Bi2Fe2O7 (bismuth iron oxide) in Fd-3m, No. 227 by hybrid DFT (HSE06) -> calculated energy gap for one spin direction 2.44 eV